Computed values

compound & system & functional & Rh–C distance in the transition state, breaking bond [angstrom] & imaginary frequency of the transition state (magnitude, rigid slab) [cm⁻¹] & net atomic Bader charges summed over the adsorbate in the transition state [e] & zero-point vibrational energy correction to the forward reaction barrier [eV] \\
\hline
surface reaction RhH(CO)4_ads → RhH(CO)3_ads + CO_ads on Rh(111) with a H precoverage of 9.9 × 10¹⁴ atoms/cm² & 1.01 nm² cell & rev-vdW-DF2 & 2.35 & 54 & -0.37 & 0.00 \\